With r2SCAN+rVV10, we obtain for the band of the rock of CH3 bonded to Si (mixed with the antisymmetric Si-C stretch of CH3 bonded to Si; the 2nd highest in wavenumber of 3 such; 2 modes per cell) at the reacting site after the step O-H* + SiMe3(NMe2) → O-SiMe3* + HNMe2 on amorphous InGaZnO4 with 6.9 OH/nm² (1.2 nm² cell) (remark: one small patch, and a learned potential made the glass; the product may have lower forms) a contrib. of named motion to band of 63 %.
Calculations on the band of the antisymmetric Si-C stretch of CH3 bonded to Si (mixed with the rock of CH3 bonded to Si; motion of the slab's own bonds; the lower in wavenumber of 2 such; one mode per cell) at the reacting site after the step N-H* + SiMe3(NMe2) → N-SiMe3* + HNMe2 on SiO2(101) (α-cristobalite, 4.9 NH2/nm²) (1.6 nm² cell) with r2SCAN+rVV10 (remark: one of several forms of this termination; the product may have lower forms; less sure, as it couples to atoms that were held) yield a contrib. of named motion to band of 50 %.
With r2SCAN+rVV10, we obtain for the band of the rock of CH3 bonded to N (mixed with the antisymmetric N-C stretch of CH3 bonded to N; the 3rd highest in wavenumber of 3 such; one mode per cell) at the reacting site after the step SiMe3(NMe2) → SiMe3* + NMe2* on bare (0001) surface of β-Si3N4 (1.5 nm² cell) (remark: the product may have lower forms) a contrib. of named motion to band of 67 %.
Calculations on the band of the rock of CH3 bonded to N (mixed with the antisymmetric N-C stretch of CH3 bonded to N; the 2nd highest in wavenumber of 3 such; 6 modes per cell) at the reacting site after the step Ti(NMe2)4 → Ti(NMe2)3* + NMe2* on bare Ru(0001) (1.0 nm² cell) with r2SCAN+rVV10 (remark: the product may have lower forms) yield a contrib. of named motion to band of 70 %.
Calculations on the band of the Hf-O stretch of OH bonded to Hf (one mode per cell) at the reacting site after the step O-H* + RuCp2 → O-Ru(C5H5)* + CpH on hydroxylated (-111) surface of monoclinic HfO2 with 2.3 terminal OH/nm² and 2.3 bridging OH/nm² (1.3 nm² cell) with r2SCAN+rVV10 (remark: the product may have lower forms; less sure, as it couples to atoms that were held) yield a contrib. of named motion to band of 76 %.
Calculations on the band of the skeletal bend at N bonded to two C and two Ir (mixed with the rock of CH3 bonded to N; the highest in wavenumber of 3 such; one mode per cell) at the reacting site before the step NMe2* + H* → HNMe2 (earlier: HNMe2 dissociates at a bond to H) on adsorbate-free Ir(111) (1.0 nm² cell) with r2SCAN+rVV10 yield a contrib. of named motion to band of 52 %.
With r2SCAN+rVV10, we obtain for the band of the rock of CH3 bonded to C (mixed with the C-C stretch of CH3 bonded to C; the 3rd highest in wavenumber of 8 such; 2 modes per cell) at the reacting site after the step SiH3(NiPr2) → SiH3* + NiPr2* on adsorbate-free Mo(110) (1.1 nm² cell) (remark: the product may have lower forms) a contrib. of named motion to band of 62 %.
Calculations on the band of the Al-O stretch of OH bonded to two Al (3 modes per cell) at the reacting site after the step O-SiMe3* + Al2Me6 → O-Al2Me5* + SiMe4 (earlier: SiMe3(NMe2) binds at O-H and loses NMe2 as HNMe2) on OH-terminated α-Al2O3(0001) with 15.3 bridging OH nm⁻² (1.4 nm² cell) with r2SCAN+rVV10 (remark: the product may have lower forms; less sure, as it couples to atoms that were held) yield a contrib. of named motion to band of 41 %.